At the PBEsol level, tetragonal SrPd2Ge2 (I4/mmm) shows an out-of-plane (c-axis) ρλ product of 11.57 10⁻¹⁶ Ω m².

At the PBE level, Cd2Bi (P6/mmm) (on the lattice of In2Bi) shows a lowest ω_opt(Γ) (< 0 if imaginary) of -37.89 1/cm.